DFT results

1. calcite-type ScBO3 (10-14) surface: r²SCAN ionization energy 7.10 eV
2. w-BN: r²SCAN, for one domain at 0 K unsigned longitudinal piezoelectric modulus d in the c direction 1.2 pC/N